Calculations on interstitial oxygen near the interface between amorphous Al2O3 and the underlying amorphous InGaZnO4 (1.5 Å from interface 1 in a-InGaZnO4, bonded to 1 O for q = +2 and to 1 Al + 1 Ga for q = -2) with TASK (remark: one site in one model; the glass itself may hold the carrier; includes a wider rearrangement of the stack; the defect moves or rebonds away from this site; not converged with the cell's size; its depth differs with its charge; the same calculation in HSE06 missed its lab check) yield a transition level above valence band of amorphous InGaZnO4 (+1/-2) of 0.27 eV. With HSE06 ΔSCF on r2SCAN geometries, we obtain for Y on Si's site in 4H-SiC in P63mc (4H polytype, charge -1, on the Si site with 4 C at 1.88 to 1.89 Å, atom: Si with 4 C at 1.81 to 1.93 Å, 3.1 Å from the defect) (remark: such values missed their lab check; the frozen core may make Si's shifts 10 to 20% too large) a core-level Si 2p binding-energy shift (relative to the same site in the perfect crystal) of -0.53 eV and a core-level Si 2p binding-energy shift (relative to the mean over Si's sites in the perfect crystal) of -0.51 eV.